Computed values

crystal & symmetry & functional & formation energy [eV per atom] \\
\hline
In$_3$GaNAs$_3$ & Amm2, no. 38 & r2SCAN meta-GGA & -0.08 \\